Task: estimate the GGA-PBEsol result for SnGe2SiO8 [Cmmm] (-1% uniaxial strain along [100]).
Answer: cell volume per atom 9.6 Å^3/atom

Task: estimate the PBEsol+SOC result for Sc2Al2As3N [I4/mmm, No. 139].
Answer: cell volume per atom 17.1 Å^3/atom

Task: estimate the GGA-PBEsol result for ordered Sn0.5Ge0.25Si0.25O2 [Pm, No. 6] (+1.5% isotropic strain within the (001) plane).
Answer: cell volume per atom 10.5 Å^3/atom

Q: What does GGA-PBEsol give for NiAl7 [I4/mmm, No. 139]?
A: The cell volume per atom is 15.0 Å^3/atom.

Q: What does GGA-PBEsol give for PtNiSi2 [Pm, No. 6]?
A: The cell volume per atom is 13.4 Å^3/atom.

Task: estimate the r²SCAN result for LaTeCl [P4/nmm].
Answer: cell volume per atom 28.8 Å^3/atom

Task: estimate the GGA-PBE result for NaBiF2Br2 [P4mm, No. 99].
Answer: cell volume per atom 20.2 Å^3/atom

Q: What does PBE+D3(BJ) give for PbCaF4 [R-3m, No. 166]?
A: The cell volume per atom is 15.8 Å^3/atom.